| Crystal | Symmetry | Theory | Remark | Result |
|---|---|---|---|---|
| In3AlP3Sb | R3m | PET-OMAD-S (machine-learned potential) | - | C44 24.31 GPa; VRH Poisson's ratio 0.302; Vickers hardness (empirical model) 4.175 GPa; longitudinal wave speed cL in a polycrystal 4.572 km/s; S-wave velocity of the polycrystalline material 2.435 km/s; Debye temperature from elastic wave velocities 273.1 K |
| Ta4NbTiC3 | P3m1 | MACE-MPA-0 (machine-learned potential) | - | C44 71.85 GPa; VRH Poisson's ratio 0.317; longitudinal wave speed cL in a polycrystal 5.656 km/s; S-wave velocity of the polycrystalline material 2.927 km/s; Debye temperature from elastic wave velocities 407.4 K |
| Cs2Sr2SbAs | P4mm | PET-OMAD-S (machine-learned potential) | - | C44 3.21 GPa; VRH Poisson's ratio 0.324; longitudinal wave speed cL in a polycrystal 2.494 km/s; S-wave velocity of the polycrystalline material 1.272 km/s; Debye temperature from elastic wave velocities 121.2 K |
| tetragonal Sr2BiH2 | I4/mmm | SevenNet-0 (machine-learned potential) | doubtful: it relaxed to a cell whose proportions differ from the given one's by over 8% | C44 19.60 GPa; VRH Poisson's ratio 0.274; longitudinal wave speed cL in a polycrystal 3.245 km/s; S-wave velocity of the polycrystalline material 1.812 km/s; Debye temperature from elastic wave velocities 207.8 K |
| tetragonal Nb2Ru | I4/mmm | PET-OMAD-S (machine-learned potential) | - | C44 62.93 GPa; VRH Poisson's ratio 0.375; longitudinal wave speed cL in a polycrystal 5.355 km/s; S-wave velocity of the polycrystalline material 2.394 km/s; Debye temperature from elastic wave velocities 317.7 K |
| ZrTiCu | P4/mmm | EAM (force field) | doubtful: it relaxed to a cell whose proportions differ from the given one's by over 8% | C44 69.53 GPa; VRH Poisson's ratio 0.336; longitudinal wave speed cL in a polycrystal 4.923 km/s; S-wave velocity of the polycrystalline material 2.446 km/s; Debye temperature from elastic wave velocities 318.2 K |
| trigonal KLaSrF6 | P3 | PET-MAD-S 1.6 (machine-learned potential) | doubtful | C44 31.41 GPa; VRH Poisson's ratio 0.305; longitudinal wave speed cL in a polycrystal 4.918 km/s; S-wave velocity of the polycrystalline material 2.604 km/s; Debye temperature from elastic wave velocities 350.1 K |
| rhombohedral Ti2Ru3Ni | R-3m | PET-OMat-S (machine-learned potential) | - | C44 59.74 GPa; VRH Poisson's ratio 0.356; longitudinal wave speed cL in a polycrystal 5.809 km/s; S-wave velocity of the polycrystalline material 2.749 km/s; Debye temperature from elastic wave velocities 376.4 K |
| rhombohedral In5Ga2P3As4 | R3m | PET-MAD-S 1.6 (machine-learned potential) | - | C44 27.60 GPa; VRH Poisson's ratio 0.287; Vickers hardness (empirical model) 4.574 GPa; longitudinal wave speed cL in a polycrystal 4.453 km/s; S-wave velocity of the polycrystalline material 2.435 km/s; Debye temperature from elastic wave velocities 274.0 K |
| rhombohedral Hg4CdSeTe4 | R3m | PET-OMAD-S (machine-learned potential) | - | C44 10.14 GPa; VRH Poisson's ratio 0.371; longitudinal wave speed cL in a polycrystal 2.781 km/s; S-wave velocity of the polycrystalline material 1.261 km/s; Debye temperature from elastic wave velocities 131.5 K |
| tetragonal WTaPd4 | P4/mmm | PET-OMAD-S (machine-learned potential) | - | C44 106.4 GPa; VRH Poisson's ratio 0.325; longitudinal wave speed cL in a polycrystal 4.809 km/s; S-wave velocity of the polycrystalline material 2.450 km/s; Debye temperature from elastic wave velocities 330.5 K |
| rhombohedral In2Au3Sb5 | R3m | PET-OMAD-S (machine-learned potential) | - | C44 2.51 GPa; VRH Poisson's ratio 0.450; longitudinal wave speed cL in a polycrystal 2.822 km/s; S-wave velocity of the polycrystalline material 0.851 km/s; Debye temperature from elastic wave velocities 92.23 K |
| RbLi2SeCl | I4mm | PET-OMAD-S (machine-learned potential) | - | C44 4.63 GPa; VRH Poisson's ratio 0.264 |
| tetragonal BaNbNiAs2 | I-4m2 | MACE-MPA-0 (machine-learned potential) | - | C44 33.99 GPa; VRH Poisson's ratio 0.321; longitudinal wave speed cL in a polycrystal 4.421 km/s; S-wave velocity of the polycrystalline material 2.270 km/s; Debye temperature from elastic wave velocities 268.3 K |
| Sc2RuNi | Fm-3m | r²SCAN | - | C44 61.45 GPa; VRH Poisson's ratio 0.305; longitudinal wave speed cL in a polycrystal 5.808 km/s; S-wave velocity of the polycrystalline material 3.079 km/s; Debye temperature from elastic wave velocities 406.7 K |
| LaYSeTe | R3m | PET-MAD-S 1.6 (machine-learned potential) | - | C44 45.44 GPa; VRH Poisson's ratio 0.312; longitudinal wave speed cL in a polycrystal 3.995 km/s; S-wave velocity of the polycrystalline material 2.088 km/s; Debye temperature from elastic wave velocities 226.8 K |
| TaNbMo4 | P-3m1 | PET-OMat-S (machine-learned potential) | - | C44 99.30 GPa; VRH Poisson's ratio 0.335; longitudinal wave speed cL in a polycrystal 5.564 km/s; S-wave velocity of the polycrystalline material 2.769 km/s; Debye temperature from elastic wave velocities 363.2 K |
| tetragonal Ta2NbSi2 | P4/mbm | PET-OMat-S (machine-learned potential) | - | C44 113.7 GPa; highest zone-center phonon frequency of the computed cell 444.5 1/cm; ΔE_mix vs. P4/mbm Nb3Si2 and P4/mbm Ta3Si2 23.48 meV per atom; VRH Poisson's ratio 0.293; longitudinal wave speed cL in a polycrystal 5.488 km/s; S-wave velocity of the polycrystalline material 2.968 km/s |
| trigonal CdZn3S3Te | P3m1 | GGA-PBEsol | - | C44 16.58 GPa; VRH Poisson's ratio 0.340; longitudinal wave speed cL in a polycrystal 4.328 km/s; S-wave velocity of the polycrystalline material 2.130 km/s; Debye temperature from elastic wave velocities 252.4 K |
| tetragonal Cu2ScGaS4 | I-4 | MACE-MPA-0 (machine-learned potential) | - | C44 26.30 GPa; VRH Poisson's ratio 0.369; longitudinal wave speed cL in a polycrystal 4.988 km/s; S-wave velocity of the polycrystalline material 2.270 km/s; Debye temperature from elastic wave velocities 279.2 K |
| In4AlSb5 | I-4 | GGA-PBEsol | - | C44 28.67 GPa; VRH Poisson's ratio 0.287; Vickers hardness (empirical model) 3.324 GPa; longitudinal wave speed cL in a polycrystal 3.682 km/s; S-wave velocity of the polycrystalline material 2.011 km/s; Debye temperature from elastic wave velocities 207.3 K |
| tetragonal FeNi2HgN | P4/mmm | SevenNet-l3i5 (machine-learned potential) | - | C44 44.38 GPa; VRH Poisson's ratio 0.379; longitudinal wave speed cL in a polycrystal 4.971 km/s; S-wave velocity of the polycrystalline material 2.198 km/s; Debye temperature from elastic wave velocities 326.0 K |
| tetragonal Ag2Bi2O2SSe | P4mm | SevenNet-0+D3(BJ) (machine-learned potential) | - | C44 24.21 GPa; VRH Poisson's ratio 0.340; longitudinal wave speed cL in a polycrystal 3.591 km/s; S-wave velocity of the polycrystalline material 1.769 km/s; Debye temperature from elastic wave velocities 225.1 K |
| cubic ZrNiCuIn | F-43m | GGA-PBEsol | - | C44 80.59 GPa; VRH Poisson's ratio 0.325; longitudinal wave speed cL in a polycrystal 5.035 km/s; S-wave velocity of the polycrystalline material 2.565 km/s; Debye temperature from elastic wave velocities 343.2 K |
| tetragonal Mg5Zn2O7 | I4/mmm | rigid-ion Morse (force field) | - | C44 109.9 GPa; VRH Poisson's ratio 0.251; longitudinal wave speed cL in a polycrystal 8.237 km/s; S-wave velocity of the polycrystalline material 4.752 km/s; Debye temperature from elastic wave velocities 744.5 K |
| CoNi5 | P-6m2 | PET-OMat-S (machine-learned potential) | - | C44 61.64 GPa; VRH Poisson's ratio 0.316; longitudinal wave speed cL in a polycrystal 5.842 km/s; S-wave velocity of the polycrystalline material 3.028 km/s; Debye temperature from elastic wave velocities 456.4 K |
| Rb2SnH6 | Fm-3m | GGA-PBEsol | - | C44 8.68 GPa; VRH Poisson's ratio 0.273; longitudinal wave speed cL in a polycrystal 2.775 km/s; S-wave velocity of the polycrystalline material 1.550 km/s; Debye temperature from elastic wave velocities 201.9 K |
| trigonal V6CN2 | P-31m | SevenNet-0 (machine-learned potential) | - | C44 90.46 GPa; VRH Poisson's ratio 0.387; longitudinal wave speed cL in a polycrystal 8.079 km/s; S-wave velocity of the polycrystalline material 3.474 km/s; Debye temperature from elastic wave velocities 530.1 K |
| Cd2Hg2SSe3 | P3m1 | GGA-PBEsol | - | C44 12.58 GPa; VRH Poisson's ratio 0.374; longitudinal wave speed cL in a polycrystal 3.290 km/s; S-wave velocity of the polycrystalline material 1.474 km/s; Debye temperature from elastic wave velocities 163.8 K |
| tetragonal Ga7PBi6 | I-4m2 | MACE-MPA-0 (machine-learned potential) | - | C44 24.44 GPa; VRH Poisson's ratio 0.335; longitudinal wave speed cL in a polycrystal 3.141 km/s; S-wave velocity of the polycrystalline material 1.565 km/s; Debye temperature from elastic wave velocities 167.0 K |
| rhombohedral Au3Sn2Pb | R32 | PET-OMat-S (machine-learned potential) | - | C44 15.71 GPa; VRH Poisson's ratio 0.414; longitudinal wave speed cL in a polycrystal 2.682 km/s; S-wave velocity of the polycrystalline material 1.025 km/s; Debye temperature from elastic wave velocities 118.7 K |
| tetragonal platinum(II) sulfide | - | r²SCAN | - | C44 29.12 GPa; VRH Poisson's ratio 0.387; longitudinal wave speed cL in a polycrystal 4.364 km/s; S-wave velocity of the polycrystalline material 1.877 km/s; Debye temperature from elastic wave velocities 238.0 K |